W₂ZrPd₄Ge₂Si₂ (space group Immm, #71) | PBEsol | volume 15.2 Å³/atom